First-principles data

crystal & theory & result \\
\hline
surface-bound Si(CH3)2(N(C(CH3)(NCH3))(CH3)) on a (0001)-oriented ruthenium substrate & rev-vdW-DF2 & r(Si–C) within the adsorbate 1.90 Å \\
cyclo[CH(SiH3)CHCHCHCH] adsorbate on the Si-terminated (110) surface of Mo3Si & rev-vdW-DF2 & r(Si–C) within the adsorbate 1.94 Å; longest carbon-carbon bond length in the adsorbate 1.54 Å \\
Si(CH3)2(OC(CH3)(CHC(CH3)(O)))/Co(0001) adsorption system & rev-vdW-DF2 & r(Si–C) within the adsorbate 1.89 Å \\